First-principles data

AM05 predicts that monoclinic BeMgCd$_{2}$Te$_{4}$ (space group Cm) has a hole conductivity effective mass (directional harmonic mean) of 0.264 m0 and an enthalpy of mixing ΔH$_{mix}$ from the Cm end members BeCd$_{3}$Te$_{4}$ and BeMg$_{3}$Te$_{4}$ of 2.502 meV per atom.
DFT-PBEsol gives hexagonal LiCaP (space group P$\bar{6}$m2) (remark: doubtful) a hole conductivity effective mass (directional harmonic mean) of 0.816 m0.
MS1 gives Sn3Si5 (space group P-43m) a hole conductivity effective mass (directional harmonic mean) of 0.182 m0.
WC gives tetragonal InBN$_{2}$ (space group P$\bar{4}$m2) a hole conductivity effective mass (directional harmonic mean) of 0.292 m0.
DFT (LDA) predicts that TlPbI3 (space group I4/mcm) has a hole conductivity effective mass (directional harmonic mean) of 0.225 m0.
vdW-DF2 predicts that rhombohedral Na$_{2}$HgSnCl$_{6}$ (space group R3) has a hole conductivity effective mass (directional harmonic mean) of 2.285 m0.
DFT (r2SCAN) predicts that Pb3SrNb2O9 (space group P-3m1) (remark: doubtful) has a hole conductivity effective mass (directional harmonic mean) of 2.686 m0.
OFR2 predicts that monoclinic ZrGe$_{2}$O$_{6}$ (space group Cm) (remark: doubtful) has a hole conductivity effective mass (directional harmonic mean) of 3.525 m0.
hybrid DFT (HSE06) predicts that MgCdZnO3 (space group Cm) (remark: doubtful) has a hole conductivity effective mass (directional harmonic mean) of 0.858 m0.
AK13 predicts that orthorhombic Cd$_{5}$S$_{2}$Se$_{2}$Te (space group Imm2) (remark: doubtful) has a hole conductivity effective mass (directional harmonic mean) of 0.557 m0.
DFT-PBEsol gives trigonal BeCaSSe (space group P3m1) a hole conductivity effective mass (directional harmonic mean) of 1.109 m0.
mBEEF predicts that cubic KPd$_{2}$H (space group Fd$\bar{3}$m) (remark: doubtful) has a hole conductivity effective mass (directional harmonic mean) of 0.638 m0.
HISS predicts that orthorhombic Ga$_{2}$Al$_{2}$AsP$_{2}$Sb (space group Cmm2) has a hole conductivity effective mass (directional harmonic mean) of 0.231 m0, a VRH shear modulus G of 49.71 GPa, an isotropic Young's modulus in the Voigt–Reuss–Hill (VRH) scheme of 123.7 GPa, a highest phonon frequency at q = 0 for the cell used in the calculation of 423.4 1/cm, an enthalpy of mixing ΔH$_{mix}$ from the Cmm2 end members Ga$_{2}$Al$_{2}$As$_{3}$Sb and Ga$_{2}$Al$_{2}$P$_{3}$Sb of 3.160 meV per atom and a polycrystalline Poisson's ratio ν (Hill average) of 0.244.
LDA (VWN) gives cubic VIrGe (space group F$\bar{4}$3m) (remark: doubtful: the gap is so narrow that the bands may be inverted) a hole conductivity effective mass (directional harmonic mean) of 0.875 m0.
TASK predicts that trigonal Ba$_{3}$O$_{2}$Se (space group P$\bar{3}$m1) has a hole conductivity effective mass (directional harmonic mean) of 0.932 m0.
r²SCAN-L gives rhombohedral NaRhSe$_{2}$ (space group R$\bar{3}$m) a hole conductivity effective mass (directional harmonic mean) of 1.685 m0.
TM gives rhombohedral Ba$_{3}$MgC$_{4}$N$_{8}$ (space group R$\bar{3}$m) a hole conductivity effective mass (directional harmonic mean) of 1.147 m0.
PBEsol+D3(BJ) predicts that triclinic Zn$_{3}$CdSb$_{8}$ (space group P1) has a hole conductivity effective mass (directional harmonic mean) of 0.327 m0.
DFT-PBEsol gives trigonal Cs$_{3}$F$_{2}$Cl (space group P$\bar{3}$m1) (remark: doubtful) a hole conductivity effective mass (directional harmonic mean) of 3.667 m0.
GFN1-xTB (tight binding) predicts that monoclinic B$_{4}$N$_{3}$P (space group Cm) has a hole conductivity effective mass (directional harmonic mean) of 0.498 m0, a VRH shear modulus G of 242.5 GPa, an isotropic Young's modulus in the Voigt–Reuss–Hill (VRH) scheme of 570.1 GPa, a polycrystalline Poisson's ratio ν (Hill average) of 0.175 and an estimated Vickers hardness (empirical correlation) of 36.62 GPa.
hybrid DFT (HSE06) predicts that tetragonal In$_{4}$PAs$_{2}$Sb (space group P$\bar{4}$2m) (remark: doubtful: the gap is so narrow that the bands may be inverted) has a hole conductivity effective mass (directional harmonic mean) of 0.063 m0.
LDA (VWN) gives orthorhombic Ba$_{3}$MgO$_{4}$ (space group Cmmm) a hole conductivity effective mass (directional harmonic mean) of 0.835 m0.
vdW-DF-cx predicts that LiAlSiO4 (space group I-4) (remark: doubtful) has a hole conductivity effective mass (directional harmonic mean) of 5.372 m0.
DFT (r2SCAN) predicts that monoclinic KTlPdClBr$_{3}$ (space group Pm) (remark: doubtful) has a hole conductivity effective mass (directional harmonic mean) of 2.317 m0.